DFT results

rev-vdW-DF2 run on *SiH2F → *SiH2 + *F over Mo(110) finished: F-Si distance in the transition state (breaking bond) = 2.25 Å, magnitude of the transition state's imaginary frequency (rigid slab) = 201 cm-1, net Bader charge on the adsorbate in the transition state = -0.82 e, zero-point correction to the forward barrier = 0.03 eV